DFT results

Task: estimate the r²SCAN+U shifted to the HSE06 gap result for BaMgFeF₇ (P2₁/c, No. 14).
Answer: long-wavelength limit of the optical refractive index n_∞ 1.53, high-frequency dielectric constant 2.33, 589 nm refractive index 1.54, static electronic birefringence 0.015, Δn(589 nm) 0.017 and Abbe number 61

Q: What does r²SCAN shifted to the HSE06 gap give for Bi₂CdO₄ (I4₁/amd, No. 141)?
A: The long-wavelength limit of the optical refractive index n_∞ is 2.15, the high-frequency dielectric constant is 4.61, the 589 nm refractive index is 2.23, the static electronic birefringence is 0.021, the Δn(589 nm) is 0.026 and the Abbe number is 20.

Task: estimate the r²SCAN shifted to the HSE06 gap result for SrGaSnH (P3m1, No. 156).
Answer: long-wavelength limit of the optical refractive index n_∞ 3.61, high-frequency dielectric constant 13.1, 589 nm refractive index 4.65, static electronic birefringence 0.697, Δn(589 nm) 1.007 and direct absorption onset at α = 1 μm⁻¹ 1.25 eV

Q: What does r²SCAN+rVV10 shifted to the HSE06 gap give for Sr₃MgBr₈ (C222, No. 21)?
A: The long-wavelength limit of the optical refractive index n_∞ is 1.70, the high-frequency dielectric constant is 2.88, the 589 nm refractive index is 1.73, the static electronic birefringence is 0.018, the Δn(589 nm) is 0.020 and the Abbe number is 36.

Task: estimate the r²SCAN shifted to the HSE06 gap result for Cs₂Pd(NO₂)₂Cl₂ (P1̄, No. 2).
Answer: long-wavelength limit of the optical refractive index n_∞ 1.70, high-frequency dielectric constant 2.88, 589 nm refractive index 1.74, static electronic birefringence 0.175, Δn(589 nm) 0.224 and Abbe number 20

Q: What does r²SCAN shifted to the HSE06 gap give for CeScO₃Cl (C2/m, No. 12)?
A: The long-wavelength limit of the optical refractive index n_∞ is 2.07, the high-frequency dielectric constant is 4.28, the 589 nm refractive index is 2.16, the static electronic birefringence is 0.097, the Δn(589 nm) is 0.118 and the Abbe number is 15.

Q: What does r²SCAN shifted to the HSE06 gap + spin-orbit coupling give for RbTlIBr (P4/mmm)?
A: The long-wavelength limit of the optical refractive index n_∞ is 1.98, the high-frequency dielectric constant is 3.94, the 589 nm refractive index is 2.10, the static electronic birefringence is 0.169, the Δn(589 nm) is 0.245 and the Abbe number is 9.4.

Q: What does r²SCAN+U shifted to the HSE06 gap give for iron vanadate (FeVO₄) (Pnc2, No. 30)?
A: The long-wavelength limit of the optical refractive index n_∞ is 2.62, the high-frequency dielectric constant is 6.84, the 589 nm refractive index is 2.84, the static electronic birefringence is 0.287, the Δn(589 nm) is 0.381 and the Abbe number is 8.4.

Q: What does r²SCAN+rVV10 shifted to the HSE06 gap give for SrAl₂Br₈ (P2/c, No. 13)?
A: The long-wavelength limit of the optical refractive index n_∞ is 1.78, the high-frequency dielectric constant is 3.17, the 589 nm refractive index is 1.81, the static electronic birefringence is 0.023, the Δn(589 nm) is 0.026 and the Abbe number is 36.

Q: What does r²SCAN+rVV10 shifted to the HSE06 gap give for RbK₂SbCl₆ (R3, No. 146)?
A: The long-wavelength limit of the optical refractive index n_∞ is 1.74, the high-frequency dielectric constant is 3.04, the 589 nm refractive index is 1.80, the static electronic birefringence is 0.019, the Δn(589 nm) is 0.021 and the Abbe number is 19.

Task: estimate the r²SCAN+rVV10 shifted to the HSE06 gap result for CaGa₂Cl₈ (C2/m, No. 12).
Answer: long-wavelength limit of the optical refractive index n_∞ 1.69, high-frequency dielectric constant 2.86, 589 nm refractive index 1.71, static electronic birefringence 0.047, Δn(589 nm) 0.050 and Abbe number 43

Task: estimate the r²SCAN shifted to the HSE06 gap result for CsRbCaH4 (I4mm).
Answer: long-wavelength limit of the optical refractive index n_∞ 1.68, high-frequency dielectric constant 2.83, 589 nm refractive index 1.73, static electronic birefringence 0.001, Δn(589 nm) 0.002 and Abbe number 20

Task: estimate the r²SCAN shifted to the HSE06 gap result for K₄CaUSi₄O₁₄ (P4̄n2, No. 118).
Answer: long-wavelength limit of the optical refractive index n_∞ 1.63, high-frequency dielectric constant 2.64, 589 nm refractive index 1.65, static electronic birefringence 0.030, Δn(589 nm) 0.025 and Abbe number 44

Task: estimate the r²SCAN+rVV10 shifted to the HSE06 gap result for Rb₂TaNiS₄ (Fddd, No. 70).
Answer: long-wavelength limit of the optical refractive index n_∞ 2.06, high-frequency dielectric constant 4.24, 589 nm refractive index 2.15, static electronic birefringence 0.251, Δn(589 nm) 0.310 and direct absorption onset at α = 1 μm⁻¹ 2.56 eV

Q: What does r²SCAN+rVV10 shifted to the HSE06 gap give for C₂₄H₁₈N₄O₆PdS₂ (P1̄, No. 2)?
A: The long-wavelength limit of the optical refractive index n_∞ is 1.79, the high-frequency dielectric constant is 3.19, the 589 nm refractive index is 1.83, the static electronic birefringence is 0.198, the Δn(589 nm) is 0.220 and the Abbe number is 24.

Q: What does r²SCAN+U shifted to the HSE06 gap give for Cs₂MnV₂O₆Br₂ (Cmm2, No. 35)?
A: The long-wavelength limit of the optical refractive index n_∞ is 1.86, the high-frequency dielectric constant is 3.46, the 589 nm refractive index is 1.91, the static electronic birefringence is 0.081, the Δn(589 nm) is 0.097 and the Abbe number is 20.